Computed values

CuO8S2Zn (C2/m, no. 12), +2.25% biaxial strain in the (001) plane
functional: HISS
highest spin magnetic moment among all atomic sites: 0.847 Bohr magnetons